DFT results

Task: estimate the r²SCAN result for the (100) surface of MgVGe (space group P4/nmm) (9.5 Å film).
Answer: density of states N(E) averaged over approximately EF ± 0.2 eV 0.628 states/eV per atom

Q: What does PET-MAD-S 1.6 (machine-learned potential) give for Sc6As2SeS (space group Pm)?
A: The bulk modulus B is 75 GPa.

Task: estimate the PBEsol result for Fe2ZrSi2 (space group I4/mmm).
Answer: density of states N(E) averaged over approximately EF ± 0.2 eV 0.762 states/eV per atom

Q: What does r²SCAN give for Ba3AlSb2SO8 (space group Cm) (middle pair)?
A: The shortest S–S distance is 3.768 Å.

Task: estimate the PET-MAD-S 1.6 (machine-learned potential) result for a (100)-oriented surface of Ga2BN2P (space group Imm2) (4.8 Å film).
Answer: surface energy σ 1.35 J m-2

Q: What does rMS-RPBEl give for a (110)-oriented surface of Y2PdGa (space group Fm-3m) (12.4 Å film) (remark: doubtful: it includes the strain energy of another functional's geometry)?
A: The surface energy σ is 0.99 J m-2.

Task: estimate the r²SCAN result for Pb3Zr2SnO9 (space group Cm) (remark: doubtful).
Answer: hole effective mass (harmonic mean over directions) 0.987 m_0

Task: estimate the HSE06 result for Cs2HfCl4Br2 (space group C2/m).
Answer: calculated band-gap energy 5.04 eV

Q: What does r2SCAN+D3(BJ) give for Ca2FeO3Br (space group P4/nmm) (remark: not the ground state)?
A: The magnetic moment is 0.67 Bohr magnetons per atom.

Task: estimate the HSE06 result for a (100) slab of La2Rh2Pd (about 9 Å thick (on the ordered crystal's own axes), with Lu for the outermost La).
Answer: work function 3.60 eV

Q: What does SevenNet-0 (machine-learned potential) give for Sc2ZrCo3 (space group P4/mmm)?
A: The lowest zone-center optical phonon frequency (negative if imaginary) is 77.45 cm-1.

Q: What does r2SCAN+SOC give for a substitutional Ga impurity at the Zn site (Ga_Zn) in Mg3Pt3Zn2 (space group P63/mcm) (1 in 8)?
A: The density of states N(E) averaged over approximately EF ± 0.4 eV is 0.360 states/eV per atom.

Q: What does r2SCAN+D3(BJ) give for an atomically thin sheet of yttrium tribromide (space group R-3) (1 layer)?
A: The mean nearest-neighbour (NN) spacing is 2.799 Å, the vertical height h between the lowest and highest atoms is 3.197 Å and the cell parameter a is 7.116 Å.

Q: What does r2SCAN+D4 give for the (100) surface of Hg5Se3Te2 (space group Imm2) (8.9 Å film) (remark: doubtful: the cells may differ in a second way, such as a distortion that only some of them made, so their differences needn't come from the stated change)?
A: The E_vac − E_CBM is 4.43 eV.

Q: What does r²SCAN give for Cd substituting for Al in Ga3AlSb4 (space group Pm) (1 in 4)?
A: The calculated max. energy gap near EF is 0.324 eV and the calculated HOMO-LUMO energy gap ΔEHL is 0.000 eV.

Q: What does PBEsol give for CaMgSc2Zn4 (space group R-3m)?
A: The density of states N(E) averaged over approximately EF ± 0.4 eV is 0.547 states/eV per atom.

Q: What does r²SCAN give for the (100) surface of UGeTe (space group I4/mmm) (4.1 Å film)?
A: The magnetic moment is 0.75 Bohr magnetons per atom.

Q: What does WC give for a (11-20)-oriented surface of Mg2Zn3Se4Te (space group R3m) (4.1 Å film)?
A: The valence band maximum below the vacuum level is 5.84 eV.

Task: estimate the PET-MAD-S 1.6 (machine-learned potential) result for Cs2SiH6 (space group Fm-3m).
Answer: ΔHf -0.25 eV atom⁻¹

Task: estimate the r2SCAN+rVV10 result for Mg6Rh2Pd (space group P-3m1).
Answer: density of states N(E) averaged over approximately EF ± 0.2 eV 0.257 states/eV per atom

Task: estimate the r²SCAN result for a neutral Sb vacancy (next to 2 Al and 2 Ga) in GaAlSb2 (space group P-4m2) (48-atom cell).
Answer: mean outward relaxation of the nearest neighbours around the defect -0.260 Å and maximum host-atom displacement 0.392 Å

Q: What does r²SCAN give for a substitutional Pb impurity at the Ti site (Pb_Ti) (3-fold site) in ε-titanium(II) oxide (1 in 18)?
A: The cell parameter a is 5.062 Å, the c-axis length is 2.847 Å, the mean dopant–neighbour distance over the 3 closest atoms is 2.303 Å and the change in average atomic volume is 2.672 %.

Q: What does PBEsol give for a substitutional Al impurity at the C site (Al_C) in CSiO4 (space group P21) (1 in 4)?
A: The net magnetic moment of the simulation cell (spin only) is 1 μ_B and the max. atomic spin moment ms is 0.150 μ_B.

Q: What does r²SCAN give for La3Cu2Sn2 (space group Immm)?
A: The volume is 27.6 Å³/atom.